Calculations on Ti20Ge9Sb3 [No. 6] with r2SCAN meta-GGA yield an atomic volume of 17 Å³/atom. With r2SCAN meta-GGA, we obtain for intermetallic Ni3Pt4Zn2 [No. 12] an atomic volume of 13 Å³/atom.